Computed values

K_Si in 4H-SiC (4H structure, k site of the Si sublattice, defect charge +1, 2 unpaired spins, scattering by free electrons and holes omitted, mean over crystal directions) was studied in HSE06 (partly with r2SCAN force constants) + T-matrix and Boltzmann transport (remark: the same calculation in r2SCAN missed its lab check on dopants that give free carriers; the defect's scattering is probably a little low; leaves out scattering by the defect's spin or reorientation; rough, as it's largely extrapolated to long waves; from a small supercell, whose images affect the defect strongly), where its phonon thermal conductivity at 300 K and a defect density of 1 × 10²¹ cm⁻³ equals 58.7 W/mK.